First-principles data

Crystal, System, Functional, Remark, Rigid work of separation (at the weakest rigid cut) [J/m²], Relaxed work of separation (at the weakest rigid cut) [J/m²], Rigid work of separation (between the lower Mo and the MoO2) [J/m²], Rigid work of separation (between the MoO2 and the upper Mo) [J/m²]
Mo/MoO2/Mo trilayer of bcc Mo(110) and approximately 10 Å of MoO2 quenched from the melt, "minimum-energy sample out of 3 small ones, bottom layer first, close-packed directions ∥", PBEsol, the same calculation in r2SCAN missed its lab check; a learned potential made the glass; the film has reacted with the leads, 2.84, 0.99, 7.40, 6.43